DFT results

We ran DFT (PBEsol) on WMo3 intermetallic (P2/m, monoclinic) and found that its transverse speed of sound in a polycrystal is 3.243 km/s and its elastic Debye temperature is 433.2 K.